Task: estimate the RPA@r2SCAN result for ZnMgO2 (P3m1, No. 156).
Answer: energy relative to the P4/mmm structure 3.88 meV/atom